DFT results

Compound; System; Functional; Remark; Result
Si; Nb at an interstitial site, charge +2, spin 3/2, about Td symmetry, nucleus: Si with 4 Si at 2.35 to 2.36 Å, 5.96 Å from the atom with the most spin, mean of 12 alike; r2SCAN on HSE06 geometries; sensitive to the k-mesh; atomic spin population (Voronoi partitioning) 0.010 electrons
amorphous SiO2 with a surface OH density of 4.1 nm⁻²; "band of the bend of OH bonded to Si (mixed with the Si-O stretch of OH bonded to Si; one mode per cell) at the reacting site after the step O-H* + O-SiCl3* → (O)2SiCl2* + HCl (earlier: SiCl4 binds at O-H and loses Cl as HCl), cell area 1.5 nm²"; r2SCAN+rVV10; "not checked against measurements; one small patch, and a learned potential made the glass; the product may have lower forms"; infrared intensity I_⊥ (per cell, field perpendicular to the surface plane) 50 km/mol
5-layer stack of MoS2 in AbA CaC AcA BaB AbA stacking; stacking sequence read from the bottom up, capital letters denote anions; optB86b-vdW; not checked against measurements; "out-of-plane distance between the interfacial atomic planes of layers 1 and 2 from the bottom 3.039 Å; out-of-plane distance between the interfacial atomic planes of layers 2 and 3 from the bottom 3.059 Å; out-of-plane distance between the interfacial atomic planes of layers 3 and 4 from the bottom 3.038 Å; out-of-plane distance between the interfacial atomic planes of layers 4 and 5 from the bottom 3.060 Å"
amorphous In-Ga mixed oxide with a molar In-to-Ga ratio of 3:1; free of defects; LAK on r2SCAN geometries; "such values missed their lab check, which had only other elements; a learned potential made the glass"; "average magnitude of the ¹¹⁵In quadrupole coupling constant C_Q (mean of 4 melt-quenched structures) 205 MHz; ¹¹⁵In ⟨abs(C_Q)⟩ (min over 4 quenched cells) 193 MHz; average absolute indium-115 quadrupole coupling constant C_Q (largest of 4 quenched samples) 217 MHz; scatter (1σ) of the mean size of the quadrupole coupling C_Q of ¹¹⁵In (over 4 quenched samples) 12 MHz"